Computed values

[PET-OMAD-S (machine-learned potential)] CaMg [Cmmm, no. 65] (remark: doubtful: the cell and its end members may not have kept one structure): energy of mixing from Mg and Ca in the P63/mmc structure = -92.53 meV/atom